First-principles data

According to LAK on r²SCAN geometries, an O atom (bonded to 1 Ga and 2 Zn at 1.80 to 2.03 Å) in amorphous gallium-zinc oxide (1:1 Ga:Zn) (defect-free, quenched sample 2) (remark: such values missed their lab check; a learned potential made the glass) has a quadrupole coupling C_Q of ¹⁷O of 4.61 MHz.
At the HISS level, interstitial H in amorphous InGaZnO4 of low density (5.24 g/cm³) (mean over sites) (remark: a learned potential made the glass; not checked against measurements; some of its traps are shallow in r2SCAN, and may ionise in a larger cell) shows a transition level below conduction band (+1/-1) of -0.16 eV and a transition level below conduction band (+1/-1, after any downhill hop at each charge) of -0.16 eV.
According to HSE06 (partly with r²SCAN force constants) + T-matrix and Boltzmann transport, a substitutional chlorine impurity at the phosphorus site in zincblende InP [F-43m, cubic] (charge +2, no free-carrier scattering, 1e20 defects/cm³) (remark: the same calculation in r2SCAN missed its lab check on dopants that give free carriers; the defect's scattering is probably a little low) has a mean phonon-defect scattering rate from the force-constant change alone (0.5 THz) of 0.11 ns⁻¹, a mean phonon-defect scattering rate from the force-constant change alone (1 THz) of 3.4 ns⁻¹, a mean phonon-defect scattering rate from the force-constant change alone (1.5 THz) of 77 ns⁻¹, a mean phonon-defect scattering rate from the force-constant change alone (2 THz) of 49 ns⁻¹ and a mean phonon-defect scattering rate from the force-constant change alone (3 THz) of 51 ns⁻¹.
According to r²SCAN on r²SCAN+rVV10 geometries, a C atom (bonded to 3 H and N; one of 2 alike) of intact adsorbed SiMe3(NMe2) on pristine Co(0001) (coverage 1.19 per nm²) has a Bader charge of C (ground state) of 0.25 e, a Bader charge of C (with the core hole, counting its charge) of -0.81 e and an adsorbate's gain of Bader electrons with the core hole (which overstates the charge transfer) of 0.40.
At the collision-limit rate theory on PBE0-D3(BJ)//ωB97X-D3(BJ) level, the gas-phase ligand exchange TaCl5 + AlI3 → TaCl4I + AlClI2 (remark: not checked against measurements; no saddle was found, and the real rate may be far lower) shows a log10 of an upper bound on the rate constant in cm³ molecule⁻¹ s⁻¹ (100 °C, high-pressure limit) of -10.0, a log10 of an upper bound on the rate constant in cm³ molecule⁻¹ s⁻¹ (200 °C, high-pressure limit) of -9.9, a log10 of an upper bound on the rate constant in cm³ molecule⁻¹ s⁻¹ (300 °C, high-pressure limit) of -9.8 and a log10 of an upper bound on the rate constant in cm³ molecule⁻¹ s⁻¹ (400 °C, high-pressure limit) of -9.8.
At the rev-vdW-DF2 level, Co(CO)<sub>3</sub>(ads) on CoSi<sub>2</sub>(110) with Co/Si termination (remark: this method missed its lab check) shows a formation energy (against Co(s), CH4(g), H2O(g) and H2(g)) of 3.77 eV.
At the B3LYP-D4/C-PCM level, the second transition state in the aqueous oxidation of the Si-Ge bond of SiHF2-GeH3 (a cluster model of SiGe) by HO2⁻ (3 further explicit waters, etchant at 1 mol/L, multistep oxidation; at this point: Ge-O forms, Si-Ge breaks, O-O breaks and H transfer) shows a Si-Ge distance (bond to the leaving group) of 2.547 Å and a magnitude of the imaginary frequency of 401 cm-1.
According to CCSD(T)//PBE0-D3(BJ), the gas-phase reaction ZrF4 + H2S → ZrF3(SH) + HF (remark: not checked against measurements; the saddle lies below the separated products; the barrier from the reactants' complex may be much higher) has an activation enthalpy at 298 K (one step, from separated reactants) of 55.4 kJ/mol.
According to r2SCAN, a substitutional gold impurity at the tungsten site in WN [Pm-3m, cubic] (rich limits set by the pure elements or spontaneous vacancies, ignoring other compounds) (remark: not checked against measurements) has a solution energy (W-rich, Au from bulk Au) of 5.24 eV and a solution energy (N-rich, Au from bulk Au) of 4.28 eV.
According to RPBE//rev-vdW-DF2, V2H [C2/m] (remark: not checked against measurements) has an energy of formation of -0.10 eV/atom.
At the r²SCAN+rVV10 level, a Si atom (bonded to 4 Cl, and to N of the surface) of intact adsorbed SiCl4 on non-crystalline Si<sub>3</sub>N<sub>4</sub> functionalized with NH<sub>2</sub> at 4.3 groups/nm² and NH at 4.3 groups/nm² (coverage 0.86 per nm²) (remark: one small patch, and a learned potential made the glass; the surface is metastable, as it has a lower form; a bond of the surface opens) shows a shortest bond length Si-Cl of 2.08 Å, a longest bond length Si-Cl of 2.37 Å, a bond length Si-N (to the surface) of 1.72 Å and a height above the adsorbate-free surface's top heavy atom of 0.5 Å.
At the rev-vdW-DF2//r²SCAN+rVV10 level, the reaction [C2H3O2]* + Ru(tmm)(CO)3 → [C2H3O2]Ru(tmm)(CO)2* + CO (Ru(tmm)(CO)3 = tricarbonyl(trimethylenemethane)ruthenium) at a full inhibitor layer of acetic acid (bound by AcOH → C2H3O2* + ½ H2; 7.6 per nm²) on bare Ru(0001) surface (1.57 nm² cell) (remark: not checked against measurements; an unconfirmed saddle) shows a transition-state energy (relative to the separated reactants) of 2.05 eV and an activation barrier (from the adsorbed state) of 2.35 eV.
According to harmonic transition-state theory on rev-vdW-DF2, the reaction Ru(acac)* → Ru* + acac* on Ru/Si-terminated CsCl-type RuSi(110) (acac: acetylacetonate) (remark: this method missed its lab check on barriers) has a log10 of the forward rate constant in s⁻¹ (200 °C) of 1.4, a log10 of the forward rate constant in s⁻¹ (300 °C) of 3.4, a log10 of the forward rate constant in s⁻¹ (400 °C) of 4.8 and a log10 of the backward rate constant in s⁻¹ (300 °C, per site at unit coverages) of 10.6.
At the r²SCAN-D4/SMD//B3LYP-D4 with no outer waters level, the aqueous conversion of [Ce(OH)(H2O)7]³⁺ (dodecahedral, singlet) to [Ce(OH)(H2O)8]³⁺ (tricapped trigonal prismatic, singlet) (balanced by liquid water) (remark: not checked against measurements) shows a standard Gibbs energy change at 25 °C of 10.2 kJ/mol.
At the transition-state theory on rev-vdW-DF2//r²SCAN+rVV10 level, the reaction toluidine → C7H8N* + H* (by C-H scission, with the H going to the surface's N; toluidine = p-toluidine) on TiN (100), bare (1.16 nm² cell, gas at 10 Pa) (remark: this method missed its lab check on sticking probabilities; the product can fall back, so it assumes a further step that takes 1 s; with estimated vibrations) shows a log10 of the net rate per site in s⁻¹, ignoring competing reactions (150 °C) of -12.2, a log10 of the net rate per site in s⁻¹, ignoring competing reactions (250 °C) of -12.2, a log10 of the net rate per site in s⁻¹, ignoring competing reactions (350 °C) of -12.5 and a log10 of the net rate per site in s⁻¹, ignoring competing reactions (450 °C) of -12.7.
According to detailed balance with unit sticking on optB88-vdW//rev-vdW-DF2, H<sub>2</sub>(ads) on Ti<sub>5</sub>Si<sub>3</sub>(0001) with Si/Ti termination (remark: the same calculation in rev-vdW-DF2 missed its lab check on binding energies; the program warned about an electronic state) has a log10 of the desorption rate constant in s⁻¹ (200 °C) of 11.2, a log10 of the desorption rate constant in s⁻¹ (300 °C) of 11.7 and a log10 of the desorption rate constant in s⁻¹ (400 °C) of 12.0.